Computed values

Compound; Space group; System; Method; Remark; Result; experiment
HgCd3Te4; I-42m; -; G₀W₀@r²SCAN; -; calculated Eg^G₀W₀ 1.27 eV; Cd0.75Hg0.25Te (alloy, F-43m): optical gap = 1.15 eV (film, electrodeposited as x = 0.72, annealed at 300 C with Hg loss, optical absorption)
AlHf6N3; P2_1/m; -; r2SCAN; -; ΔEf -1.22 eV atom⁻¹; -
LiNbO3-type ZnTiO3; R3c; -; r²SCANh; -; V/N 10.2 Å³ per atom; -
V2Rh5Ge; Cmmm; -; r2SCAN; the magnetic order is undecided; "largest atomic magnetic moment 1.17 Bohr magnetons; spontaneous magnetization 0.00 T; absolute spin polarisation at the Fermi level 0.00 %; magnetic energy difference ΔE = E_other − EFM (lowest-energy other order) -4 meV per magnetic atom"; -
YMoN3; Pna2_1; (010) facet; r2SCAN; -; surface energy γ 1.39 J m-2; -
La2Rh4Ga3; Cmce; -; r2SCAN; -; "ρ_calc 9.13 g/cm³; energy relative to competing phases 15 meV per atom; cohesive energy Ec 5.10 eV atom⁻¹; electronic DOS g(EF) 0.40 per eV per atom"; -
ThMn3Al2; Cmmm; -; r2SCAN; -; "largest atomic magnetic moment 3.51 Bohr magnetons; spontaneous magnetization 0.37 T; absolute spin polarisation at the Fermi level 7 %; magnetic energy difference ΔE = E_other − EFM (lowest-energy other order) -105 meV per magnetic atom"; -
SrLaMgTaO6; P2_1; -; r2SCAN; -; "Wulff area fraction of the main facet family 17 %; Wulff shape flatness 1.04"; -
Pt5Cu; Cmmm; -; r2SCAN; -; total magnetic moment per atom 0.00 μ_B/atom; -
Ag3V4O12; P1; -; r2SCAN; -; ΔEf -1.89 eV atom⁻¹; -
Cs3CaCu4(SO4)8; P1; -; r²SCAN+U, from the elastic constants; -; "transverse elastic wave velocity vt of the polycrystalline material 2.10 km/s; θD from the elastic constants Cij 277 K"; -
Pd5InSe2; I4/mmm; -; r²SCAN+rVV10; -; V/N 18.1 Å³ per atom; -
Y4PtS2; Cmcm; -; r²SCAN+rVV10; -; V/N 23.6 Å³ per atom; -
Ba2CuO4; I4/mmm; -; r²SCAN, with faces that a learned potential relaxed and DFT didn't; -; formation energy of a 5 nm nanoparticle from MLIP-relaxed slabs (no DFT relaxation) -1.846 eV atom⁻¹; -
Ti5Al2CN2; R-3m; (01-12) facet; r2SCAN; -; E_vac − EF 3.81 eV; -
Sc2Ni2Tl; Cmmm; -; r2SCAN; -; ΔEf -0.45 eV atom⁻¹; -